Calculated properties

crystal, case, method, energy cost of deforming the surface to its adsorbed geometry [eV], adsorbate preparation energy [eV], adsorbate-surface interaction energy relative to the deformed fragments [eV], nonlocal vdW term of the adsorption energy [eV], ΔZPVE upon adsorption [eV], maximum adsorbate vibrational wavenumber (harmonic approximation) [1/cm]
"CF4 adsorbed on fluorinated bixbyite Y2O3(111), with 3.1 bridging F per nm²", "coverage 0.52 per nm², intact", r2SCAN+rVV10, 0.00, 0.01, -0.47, -0.22, 0.02, 1291